DFT results

At the DFT (r2SCAN) level, Au<sub>4</sub>Cu<sub>2</sub>Pd<sub>3</sub> (#12) shows a mean atomic volume of 15.4 Å3/atom.

At the DFT (r2SCAN) level, TiVCr (Imma) shows an average Ti Bader charge of 1.16 e, an average V Bader charge of -0.18 e and an average Cr Bader charge of -0.99 e.

According to DFT (r2SCAN), Au<sub>4</sub>BaSr (#71) has a density of states at the Fermi energy of 0.28 per eV per atom.

According to r2SCAN+rVV10, Bi<sub>3</sub>SeY<sub>4</sub> (#65) has a compression modulus of 65 GPa.

According to DFT (r2SCAN), MgRhIn5 (P4/mmm) has a compression modulus of 64 GPa.

At the r2SCAN+rVV10 level, C<sub>13</sub>H<sub>9</sub>N<sub>3</sub>O<sub>6</sub>S<sub>4</sub> (#2) shows a nearest-neighbour C–H distance of 1.08 Å, a nearest-neighbour O–N distance of 1.22 Å, a closest C–C contact distance of 1.34 Å and a nearest-neighbour C–S distance of 1.73 Å.

At the DFT (r2SCAN) level, Ag<sub>7</sub>AlZn<sub>4</sub> (#12) shows an imaginary dielectric function ε<sub>2</sub> (interband only) at 0.5 eV of 39, an imaginary dielectric function ε<sub>2</sub> (interband only) at 0.75 eV of 23, an imaginary dielectric function ε<sub>2</sub> (interband only) at 1 eV of 10, an imaginary dielectric function ε<sub>2</sub> (interband only) at 1.25 eV of 6.4, an imaginary dielectric function ε<sub>2</sub> (interband only) at 1.5 eV of 5.7 and an imaginary dielectric function ε<sub>2</sub> (interband only) at 2 eV of 9.2.

At the r2SCAN+U level, CuCo2F9 (C2) shows a Co NQCC (absolute value) of 200 MHz and a Co NQR frequency ν<sub>NQR</sub> (highest line) of 42.7 MHz.